compound & symmetry & functional & atomic volume [A^3/atom] \\
\hline
Hg$_{4}$S$_{3}$Se & No. 31 & Stillinger-Weber (force field) & 25.8 \\